{"compound": "AlMnCr2", "space_group": "No. 99", "method": "r2SCAN", "ħω_p [eV]": 3.45, "Fermi-surface rms average of v_F [×10⁵ m/s]": 3.22, "bulk resistivity × electron mean free path [×10⁻¹⁶ Ω m²]": 14.9, "minimum plasma energy ħω_p [eV]": 2.22, "largest principal plasma frequency [eV]": 3.92, "figure of merit ρλ along the optimal transport axis [×10⁻¹⁶ Ω m²]": 12.0}
{"compound": "ordered Rb1.5Li0.5CeO3", "space_group": "No. 12", "method": "r²SCAN with spin–orbit coupling", "valence-band spin splitting [meV]": 0.00, "valence-band spin-splitting coefficient α [eV Å]": 0.00, "spin splitting Δ_CB [meV]": 0.00, "conduction-band spin-splitting coefficient α [eV Å]": 0.00}
{"compound": "Ga3Cu4Mg2", "space_group": "No. 64", "method": "r2SCAN", "Cu 3d contribution to N(E_F) in states per eV per Cu atom": 0.10, "Ga 4s contribution to N(E_F) in states per eV per Ga atom": 0.089, "Ga 4p contribution to N(E_F) in states per eV per Ga atom": 0.48}
{"compound": "Er2Zn(SO4)2(TeO3)2", "space_group": "P-1", "method": "r2SCAN", "stiffness coefficient c24 [GPa]": 0.4, "stiffness coefficient c25 [GPa]": -9.5, "stiffness coefficient c26 [GPa]": -3.2, "stiffness coefficient c34 [GPa]": 7.8, "stiffness coefficient c35 [GPa]": -0.9, "stiffness coefficient c36 [GPa]": 11.3}